Simulation summary

| Formula | Functional | Valence offset (film less substrate) [eV] | Conduction offset (film less substrate) [eV] |
|---|---|---|---|
| trigonal CaMg2Bi2 (10-11)/tetragonal BaWO4 (101) stack, coincidence cell 2 | r2SCAN+rVV10 with HSE06 band edges | 5.56 | -0.0886 |